{"compound": "CdZn6Se7 (cadmium zinc selenide)", "space_group": "R3m", "system": "neutral Zn monovacancy (site 5 of 6), 42-atom simulation cell", "method": "DFT-r2SCAN", "average outward displacement of the defect's nearest neighbors [Å]": -0.079, "largest displacement of a host atom [Å]": 0.112}
{"compound": "Mo4SSe5Te2", "space_group": "P1", "system": "neutral S-on-Mo antisite (site 1 of 4), 24-atom simulation cell", "method": "r2SCAN+rVV10", "average outward displacement of the defect's nearest neighbors [Å]": 0.056, "largest displacement of a host atom [Å]": 0.199}
{"compound": "Sc3P (scandium phosphide)", "space_group": "Pnma", "system": "neutral P monovacancy, 32-atom simulation cell", "method": "DFT-r2SCAN", "average outward displacement of the defect's nearest neighbors [Å]": -0.007, "largest displacement of a host atom [Å]": 0.115}
{"compound": "Au-Cu compound AuCu4", "space_group": "Immm", "system": "neutral Cu monovacancy (next to 4 Au and 8 Cu), 35-atom simulation cell", "method": "DFT-r2SCAN", "average outward displacement of the defect's nearest neighbors [Å]": -0.029, "largest displacement of a host atom [Å]": 0.073}
{"compound": "V2WB6 (vanadium tungsten boride)", "space_group": "P6/mmm", "system": "neutral W-on-vanadium antisite, 27-atom simulation cell", "method": "DFT-r2SCAN", "average outward displacement of the defect's nearest neighbors [Å]": 0.031, "largest displacement of a host atom [Å]": 0.036}
{"compound": "Fe11Ge5 (iron germanide)", "space_group": "Pm-3m", "system": "neutral Fe monovacancy (next to 8 Fe), 32-atom simulation cell", "method": "DFT-r2SCAN", "average outward displacement of the defect's nearest neighbors [Å]": -0.248, "largest displacement of a host atom [Å]": 0.253}
{"compound": "Ta-V-Mo compound Ta2V3Mo", "space_group": "R-3m", "system": "neutral Ta-on-vanadium antisite, 24-atom simulation cell", "method": "DFT-r2SCAN", "average outward displacement of the defect's nearest neighbors [Å]": 0.050, "largest displacement of a host atom [Å]": 0.053}
{"compound": "Ti2WNi", "space_group": "P4/mmm", "system": "neutral Ni-on-Ti antisite, 32-atom cell", "method": "DFT-r2SCAN", "remark": "doubtful: a label or description may not fit the structure that was computed", "average outward displacement of the defect's nearest neighbors [Å]": -0.024}
{"compound": "Ga3PAsSb", "space_group": "P3m1", "system": "neutral As monovacancy (site 2 of 2), 36-atom simulation cell", "method": "DFT-r2SCAN", "average outward displacement of the defect's nearest neighbors [Å]": -0.631, "largest displacement of a host atom [Å]": 2.432}
{"compound": "Mn-Fe-Co compound MnFe4Co3", "space_group": "R-3m", "system": "neutral Co monovacancy, 32-atom simulation cell", "method": "DFT-r2SCAN", "average outward displacement of the defect's nearest neighbors [Å]": -0.081, "largest displacement of a host atom [Å]": 0.122}
{"compound": "In4AsSb3", "space_group": "Pm", "system": "neutral As vacancy, 32-atom cell", "method": "DFT-r2SCAN", "average outward displacement of the defect's nearest neighbors [Å]": -0.291, "largest displacement of a host atom [Å]": 0.899}
{"compound": "Ba3LaRu2O9 (barium lanthanum ruthenium oxide)", "space_group": "P63/mmc", "system": "neutral Ru-on-Ba antisite (9-fold site), 30-atom simulation cell", "method": "DFT-r2SCAN", "average outward displacement of the defect's nearest neighbors [Å]": -0.075, "largest displacement of a host atom [Å]": 0.898}
{"compound": "Cu2HgI4 (copper(I) tetraiodomercurate(II))", "space_group": "P-42m", "system": "neutral I monovacancy, 28-atom simulation cell", "method": "DFT-r2SCAN", "average outward displacement of the defect's nearest neighbors [Å]": -0.695, "largest displacement of a host atom [Å]": 2.778}
{"compound": "Y6TaNbO14", "space_group": "C2/m", "system": "neutral O vacancy (site 4 of 5), 44-atom cell", "method": "DFT-HSE06", "average outward displacement of the defect's nearest neighbors [Å]": 0.096, "largest displacement of a host atom [Å]": 0.191}
{"compound": "Ni5Ge2 (nickel germanide)", "space_group": "Cccm", "system": "neutral Ge monovacancy, 28-atom simulation cell", "method": "DFT-r2SCAN", "average outward displacement of the defect's nearest neighbors [Å]": -0.031, "largest displacement of a host atom [Å]": 0.215}
{"compound": "IrAg2Zn5", "space_group": "C2/m", "system": "neutral Zn-on-Ag antisite, 32-atom cell", "method": "DFT-r2SCAN", "average outward displacement of the defect's nearest neighbors [Å]": -0.023, "largest displacement of a host atom [Å]": 0.064}
{"compound": "CaPt3PdB (calcium platinum palladium boride)", "space_group": "P6/mmm", "system": "neutral B monovacancy, 36-atom simulation cell", "method": "DFT-r2SCAN", "average outward displacement of the defect's nearest neighbors [Å]": -0.006, "largest displacement of a host atom [Å]": 0.152}
{"compound": "Sr2H3B5O11", "space_group": "C2", "system": "neutral H monovacancy (1-fold site), 42-atom simulation cell", "method": "DFT-HSE06", "average outward displacement of the defect's nearest neighbors [Å]": 0.220, "largest displacement of a host atom [Å]": 0.360}
{"compound": "Co-Pt-Pd compound Co3PtPd", "space_group": "R3m", "system": "neutral Co monovacancy (next to 9 Co and 3 Pd), 35-atom simulation cell", "method": "DFT-r2SCAN", "average outward displacement of the defect's nearest neighbors [Å]": -0.006, "largest displacement of a host atom [Å]": 0.075}
{"compound": "Yb-Co-In compound YbCoIn5", "space_group": "P4/mmm", "system": "neutral In monovacancy (12-fold site), 28-atom simulation cell", "method": "DFT-r2SCAN", "average outward displacement of the defect's nearest neighbors [Å]": -0.042, "largest displacement of a host atom [Å]": 0.068}
{"compound": "Y-Au compound YAu5", "space_group": "F-43m", "system": "neutral Y monovacancy, 24-atom simulation cell", "method": "DFT-r2SCAN", "average outward displacement of the defect's nearest neighbors [Å]": -0.008, "largest displacement of a host atom [Å]": 0.488}
{"compound": "Zr-Mo-In compound Zr4MoIn3", "space_group": "P4/mmm", "system": "neutral Mo-on-Zr antisite (12-fold site), 32-atom simulation cell", "method": "DFT-r2SCAN", "average outward displacement of the defect's nearest neighbors [Å]": -0.075, "largest displacement of a host atom [Å]": 0.258}
{"compound": "CuCdAlS3 (copper cadmium aluminum sulfide)", "space_group": "Cm", "system": "neutral Al-on-Cu antisite, 36-atom simulation cell", "method": "DFT-PBEsol", "average outward displacement of the defect's nearest neighbors [Å]": 0.005, "largest displacement of a host atom [Å]": 0.124}
{"compound": "Sc5In2GaN8", "space_group": "Cm", "system": "neutral In-on-Sc antisite (site 3 of 5), 32-atom cell", "method": "DFT-r2SCAN", "average outward displacement of the defect's nearest neighbors [Å]": 0.040, "largest displacement of a host atom [Å]": 0.054}
{"compound": "ScCrO3", "space_group": "Pnma", "system": "neutral O vacancy (site 2 of 2), 40-atom cell", "method": "DFT-r2SCAN", "remark": "not the ground state", "average outward displacement of the defect's nearest neighbors [Å]": -0.016, "largest displacement of a host atom [Å]": 0.115}
{"compound": "Mo3ReS7Te", "space_group": "Pm", "system": "neutral S vacancy (site 6 of 7), 24-atom cell", "method": "r2SCAN+rVV10", "average outward displacement of the defect's nearest neighbors [Å]": -0.024, "largest displacement of a host atom [Å]": 0.047}
{"compound": "Ti5Nb2C6N", "space_group": "P1", "system": "neutral N-on-C antisite (site 4 of 6), 28-atom simulation cell", "method": "DFT-r2SCAN", "average outward displacement of the defect's nearest neighbors [Å]": 0.012, "largest displacement of a host atom [Å]": 0.025}
{"compound": "NbCoP (niobium cobalt phosphide)", "space_group": "P31m", "system": "neutral Nb monovacancy, 27-atom simulation cell", "method": "DFT-r2SCAN", "average outward displacement of the defect's nearest neighbors [Å]": -0.036, "largest displacement of a host atom [Å]": 0.241}
{"compound": "Rh5Ge7 (rhodium germanide)", "space_group": "I4mm", "system": "neutral Ge monovacancy (site 3 of 3), 36-atom simulation cell", "method": "DFT-r2SCAN", "average outward displacement of the defect's nearest neighbors [Å]": 0.114, "largest displacement of a host atom [Å]": 0.261}
{"compound": "ZrTa2C3 (zirconium tantalum carbide)", "space_group": "C2/c", "system": "neutral Ta-on-Zr antisite, 36-atom simulation cell", "method": "DFT-r2SCAN", "average outward displacement of the defect's nearest neighbors [Å]": -0.045, "largest displacement of a host atom [Å]": 0.048}
{"compound": "Hf2ZrSn2Se10 (hafnium zirconium tin selenide)", "space_group": "P-3m1", "system": "neutral Zr-on-Sn antisite, 45-atom simulation cell", "method": "r2SCAN+D3(BJ)", "average outward displacement of the defect's nearest neighbors [Å]": 0.009, "largest displacement of a host atom [Å]": 0.075}
{"compound": "In-Bi compound In13Bi3", "space_group": "Amm2", "system": "neutral Bi monovacancy (next to 2 Bi and 10 In), 32-atom simulation cell", "method": "DFT-PBEsol", "average outward displacement of the defect's nearest neighbors [Å]": -0.115, "largest displacement of a host atom [Å]": 0.231}